## a-InGaZnO4, Zn atom (with a share of the trapped electrons; neighbours O at 1.97 and 2.03 Å; nearest metal Zn at 2.47 Å; 1.23 Å from the defect) at an O vacancy with one H 2.7 Å away (charge -1; as H on metal; the missing O was bonded to 1 In and 2 Zn; the metals nearest to the vacant site are Zn at 1.2 Å, Zn at 1.8 Å, In at 2.3 Å, Ga at 2.9 Å and Ga at 2.9 Å)
r²SCAN ΔSCF results
remark: not checked against measurements; a learned potential made the glass; metals trap two of the electrons, and in HSE06 such forms are almost never as stable as charge +1; without the cell's charged background, about 0.2 eV higher per unit of positive charge
core-level Zn 2p binding-energy shift (relative to its element's mean in the defect-free film): 0.46 eV